We ran GGA-PBEsol on W2GeSi3 (space group Amm2, no. 38) (ε_[100] = -1%, uniaxial) (remark: doubtful: the k-mesh, or the interpolation on it, may be too coarse) and found that its density of states within about 0.2 eV of the Fermi level is 0.129 states/eV per atom. We ran r²SCAN on Ga4NP2As (space group Amm2, no. 38) (P = 8 GPa) and found that its density of states within about 0.2 eV of the Fermi level is 0.062 states/eV per atom. We ran r²SCAN on Ti2CN (space group Pmm2) (+1.6% uniaxial strain along [010], other dimensions held) and found that its density of states within about 0.2 eV of the Fermi level is 0.638 states/eV per atom, its mean Fermi velocity is 2.483 10⁵ m/s, its energy relative to the unstrained cell is 3.484 meV/atom and its uniaxial stress, positive in tension is 7.026 GPa. When EuPd2Ge2 (space group P4/nmm, no. 129) is calculated with GGA-PBE (remark: doubtful), the density of states within about 0.2 eV of the Fermi level is 1.081 states/eV per atom and the spin polarisation near the Fermi level is 55.29 %. We ran optB88-vdW on Ti3HfCN3 (space group R3m, no. 160) and found that its density of states within about 0.2 eV of the Fermi level is 0.361 states/eV per atom. We ran PBE+D3(BJ) on hexagonal close-packed elemental silver ((0001) in-plane biaxial strain of -1.5%) and found that its density of states within about 0.2 eV of the Fermi level is 0.288 states/eV per atom, its mean Fermi velocity is 13.17 10⁵ m/s and its mean in-plane stress, positive in tension is -3.174 GPa. When a sheet of TaSe2 is calculated with GGA-PBE, the density of states within about 0.2 eV of the Fermi level is 0.791 states/eV per atom. We ran rev-vdW-DF2 on Ru3Ir (space group Pmm2, no. 25) ((010) in-plane biaxial strain of +1.5%) and found that its density of states within about 0.2 eV of the Fermi level is 0.821 states/eV per atom and its mean Fermi velocity is 5.740 10⁵ m/s. We ran RPBE on NiAgIn4 (space group I422) (-0.5% biaxial strain in the (001) plane) and found that its density of states within about 0.2 eV of the Fermi level is 0.497 states/eV per atom. We ran GGA-PBEsol on SrFe2TiO6 (space group P4/mmm, no. 123) (remark: doubtful) and found that its density of states within about 0.2 eV of the Fermi level is 0.614 states/eV per atom, its spin polarisation near the Fermi level is -61.93 % and its largest spin moment on one atom is 1.953 μB. When ZrNiAl-type YPdAl ((11-20) in-plane biaxial strain of -1%) is calculated with GGA-PBE, the density of states within about 0.2 eV of the Fermi level is 0.721 states/eV per atom, the energy relative to the unstrained cell is 1.672 meV/atom and the mean in-plane stress, positive in tension is -1.297 GPa. We ran vdW-DF on Nb3PtSi4 (space group Pm, no. 6) and found that its density of states within about 0.2 eV of the Fermi level is 0.489 states/eV per atom.